Simulation summary

## SnSSe (space group #9)
PBE+D3(BJ) results
min. NN distance for Sn: 2.431 Å